Relaxed structures from a DFT study of an ordered monolayer of the sulfonic acid C6H6O3S (R-SO3H → RSO3* + H*, R = phenyl, H* on a surface anion) on bare rutile GeO2(110)

They can include metastable forms, forms that only their symmetry keeps from distorting, and reference structures, such as a clean host or a free molecule. Many lattices were held, and may come from another functional. Learned potentials proposed many of the starting structures, and made any amorphous part.

A slab (6 C, 16 Ge, 6 H, 35 O and 1 S atoms), relaxed in rev-vdW-DF2 with the first 24 atoms held:
64
Lattice="4.6508 3.3609 0 -3.643 5.0413 0 0 0 36" pbc="T T F"
O 0.502 4.201 1
O 2.828 5.882 1
Ge -0.661 3.361 2.067
Ge 1.665 5.041 2.067
O 0.484 1.776 2.162
O 2.809 3.457 2.162
O -1.805 4.944 2.163
O 0.52 6.625 2.163
Ge 2.324 1.68 2.459
Ge 4.649 3.361 2.459
O 0.502 4.2 3.44
O 2.827 5.881 3.44
O 2.323 1.68 4.256
O 4.649 3.361 4.256
Ge 0.501 4.2 5.282
Ge 2.827 5.881 5.282
O 0.053 2.372 5.391
O 2.378 4.053 5.391
O -1.375 4.349 5.39
O 0.95 6.029 5.39
Ge 1.161 0.84 5.512
Ge 3.486 2.52 5.512
O 2.323 1.68 6.677
O 4.649 3.36 6.677
O -1.819 2.519 7.297
O 0.503 4.193 7.292
Ge -0.659 3.359 8.514
Ge 1.665 5.039 8.5
O 0.458 1.817 8.589
O 2.777 3.495 8.575
O -1.768 4.905 8.575
O 0.545 6.576 8.557
Ge 1.007 8.394 8.623
Ge -1.316 6.721 8.658
O 0.511 4.21 9.757
O 2.808 5.882 9.766
O 1.012 8.357 10.484
O -1.3 6.718 10.577
O 0.046 2.362 11.636
Ge 0.523 4.168 11.647
Ge -1.816 2.514 11.672
O -1.344 4.333 11.712
O 2.377 4.06 11.782
Ge -2.524 5.842 11.771
O 0.97 5.978 11.826
Ge -0.112 7.564 11.821
O 2.268 1.696 13.025
O -3.635 5.034 12.964
O -1.643 2.656 13.746
O 0.487 3.965 13.679
H -1.15 6.174 13.818
S -0.74 3.605 14.477
O -1.378 4.814 14.974
H 3.834 4.137 15.082
C -0.35 1.3 15.918
C -0.16 2.681 15.864
H 0.621 4.468 16.807
C 0.49 3.386 16.884
C 0.113 0.613 17.041
H 0.991 7.932 17.093
C 0.956 2.68 17.989
C 0.761 1.296 18.07
H 1.471 3.211 18.792
H -2.517 5.789 18.942

A slab (6 C, 16 Ge, 6 H, 35 O and 1 S atoms), relaxed in rev-vdW-DF2 with the first 24 atoms held:
64
Lattice="-5.9684 3.3609 0 -4.6508 -3.3609 0 0 0 36" pbc="T T F"
O -6.474 -0.84 1
O -4.149 0.84 1
Ge -5.311 0 2.067
Ge -2.986 1.681 2.067
O -4.167 -1.585 2.162
O -8.781 -0.097 2.163
O -1.841 0.096 2.162
O -6.456 1.584 2.163
Ge -2.327 -1.681 2.459
Ge -0.002 0 2.459
O -6.474 -0.841 3.44
O -4.149 0.84 3.44
O -2.328 -1.681 4.256
O -0.002 0 4.256
Ge -6.475 -0.841 5.282
Ge -4.149 0.84 5.282
O -4.598 -0.989 5.391
O -8.351 -0.693 5.39
O -2.272 0.692 5.391
O -6.026 0.988 5.39
Ge -3.49 -2.521 5.512
Ge -1.165 -0.841 5.512
O -2.328 -1.681 6.677
O -0.002 -0.001 6.677
O -6.478 -0.839 7.297
O -4.141 0.829 7.298
Ge -5.312 -0.004 8.507
Ge -2.984 1.678 8.516
O -4.201 -1.551 8.581
O -8.756 -0.148 8.569
O -1.865 0.141 8.58
O -6.419 1.545 8.568
Ge -8.293 1.676 8.619
Ge -5.969 3.357 8.654
O -6.474 -0.824 9.77
O -4.154 0.827 9.764
O -8.282 1.664 10.48
O -5.958 3.345 10.572
Ge -6.482 -0.844 11.684
O -8.353 -0.728 11.711
O -2.252 0.694 11.666
Ge -4.119 0.806 11.659
O -4.62 -0.986 11.779
Ge -9.418 0.865 11.783
O -5.982 0.958 11.815
Ge -7.146 2.478 11.788
O -8.276 1.667 12.944
O -4.668 -3.307 13.026
O -6.658 -0.964 13.74
O -3.947 0.82 13.708
H -5.548 3.032 13.832
S -7.847 -1.502 14.498
H -2.215 -0.851 14.764
O -8.738 -0.474 15.009
C -2.008 -0.302 15.687
C -2.46 1.007 15.859
H -6.875 1.454 16.592
C -1.29 -0.893 16.727
C -6.908 -1.645 17.046
H -7.307 -0.636 17.157
C -1.05 -0.195 17.911
C -6.197 -2.259 18.077
H -6.444 2.698 18.714
H -6.025 -1.72 19.011
